DFT results

Crystal & Case & Functional & Result \\
\hline
YAG (Y3Al5O12) & point defect Ir_Al, 16a site, CN = 6 (O), d_avg = 1.92 Å & DD-RSH-CAM & nearest-neighbour Ir–O distance, charge state 0 2.05 angstrom; off-center displacement of Ir (charge state 0) 0.00 angstrom; nearest-neighbour Ir–O distance, charge state -1 2.10 angstrom; off-center displacement of Ir (charge state -1) 0.00 angstrom; nearest-neighbour Ir–O distance, charge state -4 2.00 angstrom; off-center displacement of Ir (charge state -4) 1.20 angstrom \\
bromellite (BeO) & point defect Ir_Be & r²SCAN & nearest-neighbour Ir–O distance, charge state -1 1.98 angstrom; off-center displacement of Ir (charge state -1) 0.31 angstrom; nearest-neighbour Ir–O distance, charge state -2 1.97 angstrom; off-center displacement of Ir (charge state -2) 0.63 angstrom; nearest-neighbour Ir–O distance, charge state -3 2.00 angstrom; off-center displacement of Ir (charge state -3) 0.54 angstrom \\